{"formula": "CdLi2SiSe2STe", "sg": "Cm", "xc": "DFT-r2SCAN", "static permittivity": 8.4}
{"formula": "VBiPbO5", "sg": "P-1", "case": "at a pressure of 10 GPa", "xc": "DFT-PBEsol", "static permittivity": 26.5}
{"formula": "AlLaLi2O4", "sg": "I-42m", "case": "ε_biax = +2.4% in the (110) plane", "xc": "DFT-r2SCAN", "static permittivity": 14.4}
{"formula": "ordered In0.4Al0.6N", "sg": "R3m", "case": "at a pressure of 5 GPa", "xc": "DFT-r2SCAN", "static permittivity": 9.4}
{"formula": "B8 MgTe", "case": "ε_biax = +3% in the (11-20) plane", "measured": "unstrained MgTe (β, wurtzite, P63mc): static permittivity = 6.1", "xc": "DFT-r2SCAN", "static permittivity": 23.5}
{"formula": "Ag2Al2Se2TeS", "sg": "P1", "case": "at 2 GPa", "xc": "DFT-PBEsol", "static permittivity": 10.0}
{"formula": "BiLaBa2O6", "sg": "C2/m", "xc": "r2SCAN+D3(BJ)-ATM", "static permittivity": 22.8}
{"formula": "Sc5LaO9", "sg": "Cm", "case": "uniaxial [010] strain of -2.4%, laterally clamped", "xc": "DFT-r2SCAN", "static permittivity": 20.7}
{"formula": "Zn3BeSSe3", "sg": "P3m1", "xc": "DFT-PBEsol", "static permittivity": 9.2}
{"formula": "In2Ba3As3P", "sg": "C2", "xc": "DFT-r2SCAN", "remark": "doubtful", "static permittivity": 19.0}
{"formula": "Mg4Si3GeN8", "sg": "P1", "case": "uniaxial [010] strain of -1.2%", "xc": "DFT-PBEsol", "static permittivity": 8.9}
{"formula": "GaSnAgF6", "sg": "P3", "xc": "DFT-r2SCAN", "static permittivity": 27.0}
{"formula": "CsNaTe", "sg": "F-43m", "xc": "DFT-PBEsol", "static permittivity": 9.7}
{"formula": "Ca2SrAs2", "sg": "P-3m1", "case": "ε_biax = -2.4% in the (0001) plane", "xc": "r2SCAN+D3(BJ)-ATM", "static permittivity": 12.2}
{"formula": "MgCaGe2P4", "sg": "I-4", "xc": "DFT-r2SCAN", "static permittivity": 13.2}
{"formula": "Na3PO4", "sg": "I-42m", "xc": "DFT-r2SCAN", "static permittivity": 4.8}